* clean GaAs(110), O atom (bonded to O, and to 2 Ga of the surface) of intact adsorbed O2, adsorbate coverage of 0.74 per nm²: PBEsol ΔSCF on r²SCAN+rVV10 geometries (remark: not checked against measurements; a bond of the surface opens; less sure, as electrons probably drifted into a level that the hole pulls down) core-level O 1s binding-energy shift (relative to O bonded to 2 H in gaseous H2O) -3.24 eV
* amine-functionalized monoclinic HfO<sub>2</sub>(001) bearing 3.8 bridging NH<sub>2</sub> and 3.8 bridging OH groups per square nanometer, O atom (in C5HF6O2; bonded to C, and to Hf of the surface) of reacted hexafluoroacetylacetone (enol) (split into C5HF6O2 (on Hf) and H (on O)), adsorbate coverage of 0.95 per nm²: PBEsol ΔSCF on r²SCAN+rVV10 geometries (remark: not checked against measurements; the surface is metastable, as it has a lower form; other products may be lower) core-level O 1s binding-energy shift (relative to O bonded to C in gaseous Hhfac) -2.54 eV
* a-HfO<sub>2</sub>/a-InGaZnO<sub>4</sub> stack, O atom (bonded to 2 Ga at 1.88 to 2.06 Å, 1 In at 2.22 Å and 1 Zn at 2.29 Å; 4.7 Å from the defect's centre; 1.6 Å into the amorphous InGaZnO4 from the interface) at a Ga vacancy with added 2 H (charge -1; 4.0 Å into the amorphous InGaZnO4 from the interface) in a stack: r²SCAN ΔSCF on HSE06 geometries (remark: atoms' shifts narrowly missed their lab check; one small model of the interface; includes a wider rearrangement of the stack; the passivant doesn't stay bonded at the defect) core-level O 1s binding-energy shift (relative to the same atom without the defect) 0.58 eV
* HfO<sub>2</sub>/Si(001) interface, O atom (bonded to 2 Hf at 1.90 to 2.03 Å with an angle of 127°; 4.1 Å from the defect's centre; 2.4 Å into the amorphous HfO2 from the interface) at an O vacancy (charge +1; spin moment 1 μB; 3.2 Å into the amorphous HfO2 from the interface) in a stack: r²SCAN ΔSCF on HSE06 geometries (remark: atoms' shifts narrowly missed their lab check; one small model of the interface; the mean of any spin-split line; not converged with the cell's size) core-level O 1s binding-energy shift (relative to the mean line inside the amorphous HfO2 without the defect) 0.16 eV